Simulation summary

Within r2SCAN, V_O near the interfaces of SiO2 on polar-terminated GaN (1.2 Å into the amorphous SiO2 from interface 1, the Ga face, (0001), of GaN against SiO2, total charge +2, reaction: H in the O vacancy + H on a nearby anion → the vacancy + H2) (remark: one path at one site in one model; an end point may not be fully relaxed; only H's modes are counted, with one too many at the saddle; not checked against measurements) is found to have a forward-barrier shift from zero-point motion with hydrogen of -0.076 eV, a ΔZPE of the forward barrier for D of -0.054 eV, a zero-point energy correction to the reverse barrier for hydrogen of 0.077 eV, a zero-point shift of the backward barrier, ²H of 0.054 eV, a zero-point energy correction to the reaction energy, with hydrogen of -0.153 eV and a zero-point energy correction to the reaction energy, with deuterium of -0.108 eV.